Simulation summary

TaRu3Al2 in P4/mmm by DFT (PBEsol) -> lowest zone-center optical phonon frequency (negative if imaginary) 92.10 cm^-1
ordered BaS0.5Te0.5 in P4/mmm by HSE06 hybrid DFT -> lowest zone-center optical phonon frequency (negative if imaginary) 42.64 cm^-1
Ba2SrIn2O6 in C2/m by SevenNet-0 (machine-learned potential) -> lowest zone-center optical phonon frequency (negative if imaginary) -73.54 cm^-1
tetragonal PbTiO3 in P4mm by r2SCAN meta-GGA -> lowest zone-center optical phonon frequency (negative if imaginary) 98.84 cm^-1